DFT results

When CoPd3Ni4 in P4/mmm is calculated with PBEsol, the density ρ is 10.53 g cm⁻³, the average distance from each atom to its closest neighbor is 2.531 Å, the cell parameter a is 2.616 Å, the c is 14.13 Å and the Pd-site bond length averaged over the 12 nearest neighbours is 2.607 Å.

We ran HSE06 on Lu2 O6 Pd1 Zn1 in #148 and found that its density ρ is 8.740 g cm⁻³, its average distance from each atom to its closest neighbor is 2.031 Å, its cell parameter a is 5.505 Å, its c is 13.42 Å and its mean bond length at the Lu site for 6-fold coordination is 2.272 Å.